Computed values

Q: What does r2SCAN give for CoCu₅Al₄ (010) (C2/m, monoclinic) (4.0 Å film) (remark: doubtful)?
A: The N(E) within ~0.2 eV of E_F is 0.485 states/eV per atom.

Task: estimate the HISS result for RuNi (112̄0) (P3m1, trigonal) (6.6 Å film).
Answer: N(E) within ~0.2 eV of E_F 0.617 states/eV per atom

Task: estimate the r2SCAN result for a (110) film of Hf2MnRh (about 9 Å thick, with Ir for the outermost Mn).
Answer: N(E) within ~0.2 eV of E_F 0.485 states/eV per atom

Task: estimate the r2SCAN result for Ba₂Y₂Bi₂S (100) (I4/mmm, tetragonal) (12.9 Å film).
Answer: N(E) within ~0.2 eV of E_F 0.865 states/eV per atom

Q: What does r2SCAN give for CoAu₅In₄ (Cm, monoclinic)?
A: The N(E) within ~0.2 eV of E_F is 0.421 states/eV per atom.

Task: estimate the r2SCAN result for RhAu₃Cu₄ (100) (C2/m, monoclinic) (8.0 Å film) (remark: doubtful).
Answer: N(E) within ~0.2 eV of E_F 0.437 states/eV per atom

Q: What does r2SCAN+SOC give for Hf₂PdCu (110) (P4/mmm, tetragonal) (9.2 Å film)?
A: The N(E) within ~0.2 eV of E_F is 1.030 states/eV per atom.

Task: estimate the rMS-RPBEl result for CaFe2Si2 (I4/mmm).
Answer: N(E) within ~0.2 eV of E_F 0.491 states/eV per atom, degree of spin polarisation around E_F -2.06 % and maximum local spin moment 1.856 μB

Q: What does PBEsol give for Y₃CuGa₂Al₃ (101̄0) (P6̄2m, hexagonal) (17.9 Å film)?
A: The N(E) within ~0.2 eV of E_F is 0.408 states/eV per atom.

Task: estimate the HSE06 result for the (11-20) surface of Pt2Cu3Al2 (R3m) (4.1 Å film).
Answer: N(E) within ~0.2 eV of E_F 0.431 states/eV per atom

Q: What does LDA give for La₃ZnAl₃Si₂ (P6̄2m, hexagonal)?
A: The N(E) within ~0.2 eV of E_F is 0.381 states/eV per atom.

Q: What does vdW-DF-C09 give for the (110) surface of AgCu (P4/mmm) (6.1 Å film) (remark: doubtful)?
A: The N(E) within ~0.2 eV of E_F is 0.264 states/eV per atom.

Task: estimate the LDA result for Zr₂AlC (112̄0) (R3̄m, rhombohedral) (4.9 Å film).
Answer: N(E) within ~0.2 eV of E_F 0.799 states/eV per atom

Task: estimate the PBEsol result for the (11-20) surface of WRuB4 (P-6m2) (8.7 Å film).
Answer: N(E) within ~0.2 eV of E_F 0.427 states/eV per atom

Task: estimate the r2SCAN result for Mn₂Rh₃Sb (P3̄m1, trigonal).
Answer: N(E) within ~0.2 eV of E_F 0.261 states/eV per atom, degree of spin polarisation around E_F 81.97 %, G_VRH 78.50 GPa, Young's modulus (Voigt–Reuss–Hill average) 206.4 GPa, c11 309.8 GPa and c12 131.5 GPa

Q: What does MS0 give for MoRh (110) (P4/mmm, tetragonal) (11.5 Å film)?
A: The N(E) within ~0.2 eV of E_F is 0.788 states/eV per atom.